Q: What does HSE06 give for tetragonal Sc₂RhNi intermetallic (space group P4/mmm, tetragonal) (lattice parameters set to Sc₂RhPd values)?
A: The lowest optical phonon at the zone centre (negative if imaginary) is 114.7 cm⁻¹.

Task: estimate the HSE06 result for CuAu2AsS4 (space group I-42m) (on the lattice of CuAu2AsSe4).
Answer: lowest optical phonon at the zone centre (negative if imaginary) -77.19 cm⁻¹

Task: estimate the r2SCAN result for MgTiSiO5 (space group Cc).
Answer: lowest optical phonon at the zone centre (negative if imaginary) 85.81 cm⁻¹, mean electronic relative permittivity 3.903 and long-wavelength refractive index (mean over directions) 1.976

Task: estimate the PBEsol result for tetragonal RhIn₆ intermetallic (space group P4/mmm, tetragonal).
Answer: lowest optical phonon at the zone centre (negative if imaginary) 33.32 cm⁻¹

Q: What does MACE-MPA-0 (machine-learned potential) give for W10AgAu (space group C2/m) (on the lattice of Ta10AgAu)?
A: The lowest optical phonon at the zone centre (negative if imaginary) is 22.20 cm⁻¹.

Task: estimate the PBEsol result for monoclinic CuCd₂InSe₄ (copper cadmium indium selenide) (space group Cm, monoclinic) (+2% biaxial (010) strain at constant perpendicular cell length).
Answer: lowest optical phonon at the zone centre (negative if imaginary) 39.24 cm⁻¹

Q: What does r2SCAN give for tetragonal Cd₂ZnSTe₂ (space group I-4m2, tetragonal)?
A: The lowest optical phonon at the zone centre (negative if imaginary) is 43.91 cm⁻¹, the mean lattice thermal conductivity at 300 K is 7.386 W/(m K), the lattice thermal conductivity across the c axis at 300 K is 8.300 W/(m K) and the mean lattice thermal conductivity at 300 K with a single isotope of each element is 7.595 W/(m K).

Task: estimate the GFN1-xTB (tight binding) result for skippenite (Bi2Se2Te) (space group R-3m) (+1.5% biaxial strain in the (0001) plane, other dimensions held).
Answer: lowest optical phonon at the zone centre (negative if imaginary) 50.85 cm⁻¹

Q: What does PET-MAD-S 1.6 (machine-learned potential) give for BaSrSeTe (space group R3m)?
A: The lowest optical phonon at the zone centre (negative if imaginary) is 80.11 cm⁻¹.

Task: estimate the PBEsol result for cubic VTaNbIr intermetallic (space group F-43m, cubic).
Answer: lowest optical phonon at the zone centre (negative if imaginary) 154.0 cm⁻¹

Q: What does HISS give for orthorhombic ordered W₀.₅Mo₀.₅Rh (space group Pmmm, orthorhombic)?
A: The lowest optical phonon at the zone centre (negative if imaginary) is 119.5 cm⁻¹.

Q: What does HSE06 give for monoclinic lead dichloride (space group P2₁/m, monoclinic)?
A: The lowest optical phonon at the zone centre (negative if imaginary) is 35.55 cm⁻¹.

Task: estimate the BEEF-vdW result for tetragonal Sc₂RuNi intermetallic (space group P4/mmm, tetragonal).
Answer: lowest optical phonon at the zone centre (negative if imaginary) 143.2 cm⁻¹

Q: What does r2SCAN give for trigonal RbKPdC₂ (rubidium potassium palladium carbide) (space group P3m1, trigonal)?
A: The lowest optical phonon at the zone centre (negative if imaginary) is 44.03 cm⁻¹.

Q: What does r2SCAN give for CaSnSeO6 (space group P312)?
A: The lowest optical phonon at the zone centre (negative if imaginary) is 130.6 cm⁻¹, the mean electronic relative permittivity is 3.440 and the long-wavelength refractive index (mean over directions) is 1.855.

Task: estimate the r²SCAN+D3(BJ) result for trigonal HfZr₂S₂Se₄ (space group P3m1, trigonal) (under 1.5 GPa).
Answer: lowest optical phonon at the zone centre (negative if imaginary) 25.19 cm⁻¹